Calculated properties

compound; case; theory; remark; shift in adsorption energy vs. the clean surface (positive if weaker) [eV]
H_ad on acac/Mo(110) with an acac areal density of 1.7 nm⁻²; 1.75 nm² cell, acac: acetylacetonate; rev-vdW-DF2; "this method missed its lab check on clean surfaces; the search may have missed a lower arrangement of the layer; the clean surface's cell may differ in width"; -0.07